DFT results

Task: estimate the DFT-HSE06 result for a neutral Rh-on-Al antisite in Rh3Al (P4/mbm) (32-atom cell).
Answer: N(E) within ~0.4 eV of EF 0.590 states/eV per atom

Q: What does DFT-PBEsol give for the (11-20) Ir1 Sr2 Zn1 surface (No. 160) (19.5-Å-thick slab)?
A: The electron work function is 2.95 eV.

Task: estimate the B3PW91 result for Nb substituting for Y in YVO4 (C2/c) (1 in 4).
Answer: calculated energy gap between occupied and unoccupied states 2.146 eV, total magnetic moment per cell 2 μB and maximum site-projected spin moment 0.923 μB

Q: What does DFT-r2SCAN give for a (100) slab of Ir2 P2 Y1 (≈8-Å-thick layer with the outermost Ir substituted by Co, indices in the ordered crystal's lattice basis)?
A: The N(E) within ~0.2 eV of EF is 0.481 states/eV per atom.

Q: What does DFT-r2SCAN give for Ba1 Ga1 Ir2 Sn1 (No. 129)?
A: The cell parameter a is 4.478 Å and the lattice parameter c is 10.84 Å.

Q: What does DFT-r2SCAN give for a carbon dopant on a nitrogen site (site 4 of 7) in Al3 N7 Sc4 (No. 8) (1/21 substitution)?
A: The energy of substitution is 4.31 eV.

Q: What does PET-OMat-S (machine-learned potential) give for Ge3 Pb1 Si2 (No. 20)?
A: The formation enthalpy is 0.15 eV/atom.

Task: estimate the DFT-HSE06 result for a (100) slab of Sc1 Sn1 Sr1 (≈7-Å-thick layer with the outermost Sc substituted by Mn, indices in the ordered crystal's lattice basis).
Answer: calculated VBM–CBM gap 0.00 eV